[EAM (force field)] AgTaWMo [Cmm2] (remark: without LO-TO splitting): ω_max(Γ) = 212 cm-1
[PET-MAD-S 1.6+D3(BJ) (machine-learned potential)] HgSeTe2Zn2 [Imm2, no. 44], -0.5% uniaxial strain along [010]: average volume per atom = 28.1 Å3/atom
[PBEsol] CaLuOP [R-3m, no. 166]: elastic constant C13 = 53.17 GPa, elastic constant C33 = 61.39 GPa, elastic constant C44 = 54.49 GPa, VRH Poisson's ratio = 0.317, longitudinal sound speed in the polycrystalline material = 4.089 km/s, polycrystalline transverse sound velocity = 2.119 km/s
[HSE06] dilithium telluride [P4/nmm, no. 129]: a-axis lattice constant = 4.269 Å, lattice parameter c = 6.972 Å, ρ = 3.699 g/cc, mean distance to the closest neighbouring atom = 2.756 Å [lab value: Li2Te (fluorite, Fm-3m): density 3.39 g/cm³ (X-ray)]
[r2SCAN] Nb2CuSi2 [Immm]: near-Fermi-level density of states (DOS, window half-width ≈ 0.2 eV) = 0.424 states/eV per atom, direction-averaged Drude plasma frequency = 4.259 eV, mean ρ0 × λ over crystal directions = 14.04 10⁻¹⁶ Ω m²
[PBEsol] L12-ordered Au3Cu, +2% biaxial strain in the (110) plane, other dimensions held (remark: doubtful: the k-mesh, or the interpolation on it, may be too coarse): near-Fermi-level density of states (DOS, window half-width ≈ 0.2 eV) = 0.330 states/eV per atom, avg. Fermi velocity vF = 8.334 10⁵ m/s
[r2SCAN] ZrTaAu [P4/nmm]: average volume per atom = 19.2 Å3/atom
[r2SCAN] AgSr2 [Pnnm, no. 58], at 1 GPa: first-shell Ag bond distance (max.) = 3.158 Å, (V − V0)/V0 = -4.841 %
[MACE-MPA-0 (machine-learned potential)] Ag4PdPtY6 [I4/mmm, no. 139]: polycrystalline transverse sound velocity = 2.006 km/s, θD^el = 233.5 K
[r2SCAN] γ-NOTa, -1.2% biaxial strain in the (100) plane: low-frequency dielectric constant = 32.2
[PBEsol] VTiSiGe3 [C2] (remark: without LO-TO splitting): ω_max(Γ) = 349 cm-1
[LDA] half-Heusler titanium cobalt antimonide, +2.4% biaxial strain in the (001) plane, other dimensions held: energy relative to the unstrained structure = 20.00 meV per atom, mean in-plane stress σ∥ (positive = tensile) = 8.569 GPa